rev-vdW-DF2 predicts that AlH3(N(CH3)3) adsorbed on Al-terminated θ-CuAl2(001) precovered with 2.2 dmap per nm² (1.83 nm² cell, dmap: 1-dimethylamino-2-propoxide) (remark: the surface itself rearranges) has a shortest adsorbate-to-substrate Al–Cu bond distance of 2.67 Å, a nearest-neighbour distance from adsorbate Al to surface Al of 2.80 Å, a shortest adsorbate-to-substrate H–Al bond distance of 1.73 Å, an intramolecular Al–N bond length of the adsorbed species of 2.40 Å, a longest intra-adsorbate C-N bond length of 1.48 Å and a longest intra-adsorbate Al-H bond length of 1.76 Å.
rev-vdW-DF2 predicts that Al(NEt2)3 adsorbed on bare Cu(111) (coverage 0.67 per nm², intact) has a shortest Al(adsorbate)-Cu(surface) bond length of 2.62 Å.